DFT results

## Cu₈Ge₈O₇N₈S (Cm, no. 8)
r2SCANh results
calculated band gap with spin-orbit coupling: 2.07 eV
density: 5.19 g/cm³
energy above competing phases: 113 meV/atom